Q: What does transition-state theory on rev-vdW-DF2//r2SCAN+rVV10 give for the reaction SiHCl3(g) → SiHCl2* + Cl* (dissociative adsorption; the two halves go to the two atoms of one dimer) at whichever two nearby dimer atoms give the lowest path (bare Si and bare Si) on clean Si(001)-(2×1) under +3.0% biaxial strain (2.51 nm² simulation cell) (remark: r2SCAN+rVV10 missed its lab check on barriers; a barrierless path may exist)?
A: The log10 of the rate constant of crossing the barrier in s⁻¹ (from the adsorbed state, 800 °C) is 11.3 and the log10 of the rate constant of crossing the barrier in s⁻¹ (from the adsorbed state, 1000 °C) is 11.4.

Task: estimate the transition-state theory on HSE06-D3(BJ)//r2SCAN+rVV10 result for the reaction O-H* + O-Mg(C5H5)* → (O)2Mg* + CpH (later ligand exchange; following O-H* + MgCp2 → O-Mg(C5H5)* + CpH; the grafted Mg is bonded to one O and one OH of the surface) on amorphous SiO2 surface with an OH density of 4.1 nm⁻² (1.45 nm² simulation cell) (remark: r2SCAN+rVV10 missed its lab check on barriers; one patch of a glass that a learned potential made; the products lie above the transition state).
Answer: log10 of the rate constant of crossing the barrier in s⁻¹ (100 °C) 5.1, log10 of the rate constant of crossing the barrier in s⁻¹ (200 °C) 6.7, log10 of the rate constant of crossing the barrier in s⁻¹ (300 °C) 7.8 and log10 of the rate constant of crossing the barrier in s⁻¹ (400 °C) 8.5

Task: estimate the transition-state theory on r2SCAN+rVV10 result for the reaction H* + H* → H2(g) (recombinative desorption) at neighbouring atoms of two dimers in one row (Ge-H and Ge-H) on otherwise clean Si(001)-2×1, with its top three layers of Ge (2.36 nm² simulation cell) (remark: this method missed its lab check on barriers; a state with two lone dangling bonds may have a lower, spin-polarized form).
Answer: log10 of the rate constant of crossing the barrier in s⁻¹ (400 °C) 0.4, log10 of the rate constant of crossing the barrier in s⁻¹ (600 °C) 3.5, log10 of the rate constant of crossing the barrier in s⁻¹ (800 °C) 5.5 and log10 of the rate constant of crossing the barrier in s⁻¹ (1000 °C) 6.9

Task: estimate the transition-state theory on r2SCAN+rVV10 result for the reaction Si2H6(g) → SiH3* + SiH3* (dissociative adsorption) at the two atoms of one dimer (bare Si and bare Si) on H-covered silicon (001) surface with 2×1 periodicity, apart from the reaction site, containing one P atom in the nearest like top-layer site not bonded to the reaction site (P with no H attached, in-plane cell area 2.36 nm2) (remark: this method missed its lab check on barriers).
Answer: log10 of the rate constant of crossing the barrier in s⁻¹ (from the adsorbed state, 800 °C) 10.5 and log10 of the rate constant of crossing the barrier in s⁻¹ (from the adsorbed state, 1000 °C) 10.8